Computed values

compound	symmetry	case	method	DOS near E<sub>F</sub> (about ±0.2 eV) [states/eV per atom]
Cu<sub>2</sub>HfSc<sub>3</sub>(110) surface	P4/mmm	thickness t = 4.5 Å	vdW-DF	1.152